Simulation summary

Q: What does HSE06 hybrid DFT give for double perovskite Ba2MnWO6 in Fm-3m?
A: The magnetization M is 0.00 μB per atom.

Q: What does r2SCAN meta-GGA give for AgBS₃ in No. 9?
A: The magnetization M is 0.00 μB per atom.

Q: What does r2SCAN meta-GGA give for Cs₂PdCl₅ in No. 123?
A: The magnetization M is 0.00 μB per atom.

Task: estimate the r2SCAN meta-GGA result for KTcCuH₉ in No. 38.
Answer: magnetization M 0.00 μB per atom

Q: What does GGA-PBEsol give for Zr3Be5Zn in P-62m?
A: The magnetization M is 0.00 μB per atom.

Q: What does r2SCAN meta-GGA give for TaCoC in No. 62?
A: The magnetization M is 0.00 μB per atom.

Q: What does r²SCAN+U give for RbCuCrF₆ in No. 119?
A: The magnetization M is 0.00 μB per atom.

Task: estimate the GGA-PBE result for Mn₂OS in No. 115.
Answer: magnetization M 0.00 μB per atom